crystal; space group; case; theory; remark; result
near-interface H interstitial in Si₄O₅N₂/Si(001); -; bonded to 2 Si (charge +1) or 1 Si (charge -1), 2.5 Å into Si from interface 2; HSE06 hybrid DFT; "one site in one model; this method missed its lab check"; isotropic 29Si hyperfine parameter at the most spin-polarized atom in charge state 0 -140.3 MHz
4H-carborundum; -; pair made of substitutional boron on the silicon site and a native carbon interstitial (B_Si–Cᵢ), 4H polytype, charge 0, spin 1/2, on the hexagonal site of Si, about Cs symmetry, nucleus: B with 3 C at 1.46 to 1.58 Å, part of the defect, 1.46 Å from the atom with the most spin; r²SCAN on HSE06 geometries; -; "nuclear quadrupole coupling constant of ¹¹B 5.30 MHz; integrated spin magnetization in the atom's Voronoi volume -0.009 electrons"
elementary step RuH(PF₃)₄* → Ru(PF₃)₄* + H* on the Ru/Si-terminated (110) surface of RuSi in the CsCl structure type; -; -; harmonic transition-state theory on optB88-vdW//rev-vdW-DF2; "the same calculation in rev-vdW-DF2 missed its lab check on barriers; only an estimate, as no saddle converged"; "log10 k_fwd (s⁻¹) at 200 °C 7.1; log10 k_fwd (s⁻¹) at 300 °C 8.2; log10 k_fwd (s⁻¹) at 400 °C 8.9; log10 of the reverse rate constant in s⁻¹ at 300 °C, per site at unit coverages 3.2"
atomic Al on the Al/Ni-terminated NiAl(110) surface; -; A = 0.94 nm²; optB88-vdW//rev-vdW-DF2; not checked against measurements; "ΔE_f per adsorbate at 1.1 nm^-2 vs. Al(s), mean 0.12 eV; ΔE_f per adsorbate at 12.8 nm^-2 vs. Al(s), mean -0.32 eV"
1e⁻ reduction of aqueous [Ir(OH)₃(H₂O)₃]⁺; -; -; r²SCAN-D4/SMD//B3LYP-D4 with 12 explicit outer waters; the method's mean absolute error on like measurements is 0.30 V; E°_red (vs. SHE) 0.36 V
CaPdCd; Pnma, No. 62; r2SCAN-relaxed structure, b < a < c; DFT (PBEsol); -; specific Sharvin conductance, (111) plane 0.501 ×10¹⁵ S/m²
hydrogen-terminated silicon (110) with one Si-H bond per top-layer atom; -; etch step (*Si)(*SiH)2SiH + HF(g) + NH3(g) → (*Si)(*SiH)2SiF + H2(g) + NH3(g) (HF replacing H, with NH3 as the proton's relay), in-plane cell area of 1.25 nm²; r²SCAN+rVV10; its k-points omit Γ, so the gap may be too wide; "vacuum-aligned HOMO level of the starting slab -5.31 eV; vacuum-referenced lowest unoccupied eigenvalue of the slab prior to the step -3.23 eV; highest occupied energy level of the slab relative to vacuum after the reaction step and removal of any gaseous product -5.45 eV"
Ru(0001) (clean) vs. a-SiO₂ (4.1 OH nm⁻²); -; initial uptake of bis(cyclopentadienyl)dihydridomolybdenum with no inhibitor, at 10 Pa precursor; transition-state theory on optB88-vdW//r²SCAN+rVV10 (no better than guessing on published processes); "r2SCAN+rVV10 missed its lab check on sticking probabilities; first steps on ideal surfaces, not a film's selectivity; one patch of a glass that a learned potential made; the limits are for a further step that takes 1 s or no time; the slab has a lower form; this approach missed its lab check on selectivity; uptake on Ru(0001) may be too high; uptake on SiO2 may be too high"; "lower bound on log10 of the ratio of uptake rates, Ru(0001) to SiO₂, at 150 °C 0.0; lower bound on log10 of the ratio of uptake rates, Ru(0001) to SiO₂, at 250 °C 1.1; upper limit of the log10 uptake-rate ratio Ru(0001)/SiO₂ at 150 °C 2.9; upper limit of the log10 uptake-rate ratio Ru(0001)/SiO₂ at 250 °C 3.2"
WO₃ (tungstia); P2₁/c, No. 14; interstitial copper (Cuᵢ); G0W0 from r²SCAN + r²SCAN relaxation energies; "a lower state may be missing; less sure for a partly filled d or f shell; the host's gap is unsure; not converged with the cell's size; not checked against measurements"; (3+/2+) defect level above the top of the valence band 1.39 eV
W(OH)⁺ + Cl + 2e⁻ channel in electron ionization of gaseous WCl(OH); -; -; B2GP-PLYP-D3(BJ)//ωB97X-D3(BJ); "not checked against measurements; a ground state's spin is unsure"; thermochemical reaction threshold ΔE(0 K) 12.30 eV
amorphous InGaZnO4; -; "Ga atom (bonded to 4 O; 3.16 Å from the defect) at interstitial H (charge -1; as a hydroxyl; nearest metals Ga at 2.5 Å, Ga at 2.7 Å, In at 2.8 Å, Ga at 3.2 Å and Zn at 3.2 Å)"; LAK on r²SCAN geometries; "such values missed their lab check; a learned potential made the glass; it may ionize in a larger cell; metals trap two of the electrons, and in HSE06 such forms are almost never as stable as charge +1; includes a lasting rearrangement of the glass"; ⁷¹Ga quadrupole coupling C_Q (eQV_zz/h) 21.0 MHz
gaseous ClNO2⁻; -; doublet, much stretched, anion of: nitryl chloride; ωB97X-D3(BJ); -; "net atomic charge of nitrogen in the Hirshfeld scheme 0.13 e; q_Hirshfeld per O atom -0.22 e; net atomic charge of chlorine in the Hirshfeld scheme -0.69 e; Hirshfeld ρ_s(N) 0.39; unpaired spin population on each oxygen from Hirshfeld analysis 0.18; Hirshfeld ρ_s(Cl) 0.24"
atomic N adsorbed on Si-terminated tetragonal MoSi2(112) precovered with 9.7 N per nm²; -; A = 1.24 nm²; rev-vdW-DF2; "the surface itself rearranges; the layer rearranges into a lower form than its reference; the layer has a lower arrangement that the search missed; may include a further rebuilding of the surface"; "net charge of the adsorbed species by Bader analysis -2.02 e; work-function difference between the surface with and without the adsorbate 0.08 eV; maximum harmonic vibrational wavenumber of the adsorbate 863 cm^-1"
monoclinic HfO₂(1̄11) fluorinated to 18.3 F atoms/nm²; -; O atom (bonded to C, and to Hf of the surface) of intact adsorbed acetylacetone (enol), coverage = 0.76/nm2; r²SCAN on r²SCAN+rVV10 geometries; "the surface is metastable, as it has a lower form; a bond of the surface opens"; "net Bader charge of the oxygen atom in the ground state -1.21 e; Q_Bader of O (final state, incl. core-hole charge) -0.71 e; change in adsorbate Bader electron population from the ground state to the core-hole state (overestimates electron transfer) 0.22"
reaction Mo((CH3)3CN)2(N(CH3)2)2* → Mo((CH3)3CN)2(CH3NCH2)(N(CH3)2)* + H* on Mo(110) precovered with 1.7 N(CH3)2 per nm²; -; A = 1.75 nm²; harmonic transition-state theory on RPBE//rev-vdW-DF2; may be too fast, as any rise to the separated fragments isn't counted; log10 of the reactive sticking coefficient at 300 °C, neglecting site blocking by the layer -22.1
beta-trisilicon tetranitride; -; substitutional platinum on the silicon site (PtSi), charge +1, spin 1/2, about Cs symmetry, nucleus: N with 2 Si at 1.72 to 1.74 Å and 1 Pt at 1.96 Å, 1.96 Å from the atom with the most spin, mean of 2 alike; DD-PBE0 on HSE06 geometries; -; "¹⁴N Fermi contact hyperfine constant 3.73 MHz; nitrogen-14 anisotropic hyperfine parameter (A∥ − a)/2 8.45 MHz; ¹⁴N NQCC 3.81 MHz; integrated spin magnetization in the atom's Voronoi volume 0.137 electrons"
O2 adsorbed on W(110); -; -; rev-vdW-DF2; "this method missed its lab check; some starts fell apart, so it may be short-lived"; "ΔE_ads (negative for stable adsorption) -1.62 eV; formation energy with H₂O(g) and H₂(g) as reference states 3.23 eV"
bare Ru(0001) versus amorphous Si3N4 with 4.3 NH2 and 4.3 NH per nm²; -; "initial uptake of bis(2,4-dimethylpentadienyl)ruthenium after the inhibitor bis(dimethylamino)dimethylsilane (100 Pa; a full layer wherever it stays), precursor at 10 Pa"; transition-state theory on rev-vdW-DF2//r²SCAN+rVV10 (no better than guessing on published processes); "this method missed its lab check on sticking probabilities; first steps on ideal surfaces, not a film's selectivity; one patch of a glass that a learned potential made; the slab has a lower form; this approach missed its lab check on selectivity; uptake on Ru(0001) may be too high"; "log10 of the relative uptake rate on Ru(0001) versus Si₃N₄ at 150 °C -9.3; log10 of the relative uptake rate on Ru(0001) versus Si₃N₄ at 250 °C -9.1; log10 of the relative uptake rate on Ru(0001) versus Si₃N₄ at 350 °C -8.1"
a-Al₂O₃ slab with 7.2 surface OH per nm²; -; "reaction O-H* + MoCp2H2 → O-MoH2(C5H5)* + CpH (MoCp2H2 = bis(cyclopentadienyl)dihydridomolybdenum) at a full inhibitor layer of bis(dimethylamino)dimethylsilane (bound by SiMe2(NMe2)2 + H* → SiC4H12N* + C2H7N; 1.8 per nm²), less one molecule per cell,, 10 Pa gas pressure, 1.11 nm² cell"; transition-state theory on rev-vdW-DF2//r²SCAN+rVV10; "not checked against measurements; one patch of a glass that a learned potential made; the slab has a lower form; with estimated vibrations"; "activation energy for reaction out of the adsorbed state from the Arrhenius equation at 250 °C 1.79 eV; log10 of the first-order rate constant for reaction of the adsorbed species, in s⁻¹, at 250 °C -5.7; log10 of the reverse rate constant in s⁻¹ at 250 °C 8.3; log10 of the reaction probability per surface collision at 250 °C -14.0"
diffusion of the Al vacancy along the coincidence interface of Al3Sc(111) with two sheets of graphene; -; matched at 3:16 surface cells, rotated by 30°, graphene strained by 1.8% and 1.8%; rev-vdW-DF2; "the same calculation in r2SCAN missed its lab check; an idealized interface"; "energy barrier to migration along [101̄] 1.09 eV; energy barrier to migration along [1̄21̄] 1.09 eV; lowest-direction migration energy relative to bulk 0.18 eV; migration barrier in the easiest direction minus the bulk's, plus the segregation energy 0.04 eV"
one Zn atom on a free-standing trigonal-prismatic (1H) NbS₂ monolayer lacking one S atom in the upper face and the S atom directly beneath it; -; adatom at its adsorption site, supercell with 46 sheet atoms; rev-vdW-DF2; -; work function on the side with the atom 5.80 eV
C₂H₅(a) → CH₃(a) + CH₂(a), RhAl(110), Al/Rh termination; -; -; harmonic transition-state theory on r²SCAN+rVV10//rev-vdW-DF2; the same calculation in rev-vdW-DF2 missed its lab check on barriers; "log10 k_fwd (s⁻¹) at 200 °C -0.8; log10 k_fwd (s⁻¹) at 300 °C 1.5; log10 k_fwd (s⁻¹) at 400 °C 3.1; log10 of the reverse rate constant in s⁻¹ at 300 °C, per site at unit coverages 4.4"
tetragonal (P42/nmc) ZrO2 with Si on 6.25% of the cation sites; -; clamped to the polar phase's (001) plane at -2% biaxial strain, in its own lowest orientation, one quasi-random Zr30Si2O64 cell; HSE06 on r²SCAN+rVV10 geometries; not checked against measurements; "ΔE_HOMO relative to the polar Pca2_1 film, aligned at the anions -0.20 eV; ΔE_C relative to the polar Pca21 film (aligned at the anions) 0.22 eV"
the first transition state in the aqueous cleavage of the Zr-O bond of Zr(OH)3-OSi(OH)3 (a cluster model of a silicate of Zr) by F⁻; -; "3 further explicit waters, etchant at 1 mol/L, a path on which the metal first binds the new group; at this point: Zr-F forms"; B3LYP-D4/C-PCM; -; "distance between the central Zr and the leaving O 2.014 Å; imaginary-mode frequency ν_i (magnitude) 101 cm^-1; length of the forming Zr–F bond 3.094 Å; angle between the forming bond and the leaving-group bond 74 °"
gas-phase reaction SiCl3OCH3 → SiCl3OCH2 + H; -; -; a collision-limit estimate on r²SCAN-D4//PBE0-D3(BJ) with Lindemann falloff; not checked against measurements; log10 of an upper bound on the rate constant in s⁻¹ at 300 °C, in 100 Pa of N₂ -18.3
amorphous gallium-zinc oxide (2:1 Ga:Zn); -; "O atom (of a hydroxyl; neighbours Ga at 1.91 Å (which has 4 O), Ga at 2.02 Å (4 O); H at 0.975 Å; 0.97 Å from the defect) at an O vacancy holding two H (charge +2; as one H on metal and a hydroxyl; the missing O was bonded to 3 Ga; nearest metals Ga at 1.6 Å, Ga at 2.0 Å, Ga at 2.7 Å, Ga at 3.4 Å and Ga at 3.4 Å)"; r2SCAN meta-GGA; "such values missed their lab check; a learned potential made the glass; includes a lasting rearrangement of the glass"; "electric quadrupole coupling constant C_Q of the O-17 nucleus -6.28 MHz; quadrupolar asymmetry parameter η_Q 0.60"
uncovered (0001) face of ruthenium; -; "Cl atom (in Cl3W; bonded to W, and to Ru of the surface; one of 2 alike) of reacted WCl5 (split into Cl3W (on Ru) and 2 × Cl (on Ru)), coverage = 0.99/nm2"; RPBE ΔSCF on r²SCAN+rVV10 geometries; "its lab check passed, but had no case like this; other products may be lower"; Cl 2p3/2 XPS peak position on a Fermi-referenced binding-energy scale calibrated with one measured line 198.69 eV
InN (indium mononitride); -; substitutional boron on the indium site (BIn); r2SCAN meta-GGA; this charge state isn't settled; "boron Bader net charge at a total defect charge of +4 2.26 e; boron Bader net charge at a total defect charge of +1 2.22 e"
gaseous MoOCl(NH2); -; name: amidochlorooxomolybdenum; PBE0-D3(BJ)//ωB97X-D3(BJ); not checked against measurements; anion VDE 1.46 eV
the (120) twin boundary in C54 TiSi2; -; with a the shortest axis and c the longest; LAK + Landauer transport; "the same calculation in r2SCAN missed its lab check on pure metals' clean boundaries; a lower structure may exist"; "resistance–area product (RA) 1.98 fΩ m²; mean electron reflection probability 55.9 %; Landauer conductance per unit area 0.2818 ×10¹⁵ S/m²"
gaseous MoCl3(NH2)⁻; -; quartet, anion of: amidotrichloromolybdenum; ωB97M-V//ωB97X-D3(BJ); the doublet is spin-contaminated, so the true gap may differ much; electronic energy of the S = 1/2 state relative to the S = 3/2 state 0.55 eV
N vacancy with added 2 H near the interface of Si3N4 on Si(001); -; at a depth of 0.1 Å in the Si from interface 1; HISS; "one site in one model; not checked against measurements"; "total binding energy with respect to 2 isolated H atoms (positive = stable), with the charge state held at +1 6.51 eV; total binding energy with respect to 2 isolated H atoms (positive = stable), with the charge state held at 0 6.39 eV; total binding energy with respect to 2 isolated H atoms (positive = stable), with the charge state held at -1 6.00 eV; binding energy (positive if bound) relative to 2 free H atoms (Fermi level at the VBM of Si) 6.51 eV; binding energy (positive if bound) relative to 2 free H atoms (Fermi level at mid-gap of Si) 6.39 eV; binding energy (positive if bound) relative to 2 free H atoms (Fermi level at the CBM of Si) 6.16 eV"